## HfSeTe [P3m1], neutral Hf vacancy (next to 6 Se), 36-atom cell
PBE+D3(BJ) results
mean outward shift of the defect site's first shell of neighbours: -0.007 Å
largest shift of a host atom: 0.135 Å

## Al1 H1 N2 V1 [P-6m2, #187], neutral antisite vanadium on the aluminum sublattice, under +2% of biaxial strain in the (0001) plane (on the ordered crystal's own axes), 35-atom cell
GGA-PBEsol results
mean outward shift of the defect site's first shell of neighbours: -0.037 Å
largest shift of a host atom: 0.293 Å

## ordered Ge0.5Si4.5C [Pm, #6], neutral antisite silicon on the carbon sublattice (SiC) (site 1 of 2), 24-atom cell
GGA-PBEsol results
mean outward shift of the defect site's first shell of neighbours: 0.272 Å
largest shift of a host atom: 0.369 Å

## Ge1 In2 O6 Zn1 [R-3, #148], neutral antisite indium on the zinc sublattice (InZn), 40-atom cell
GGA-PBE results
mean outward shift of the defect site's first shell of neighbours: 0.028 Å
largest shift of a host atom: 0.091 Å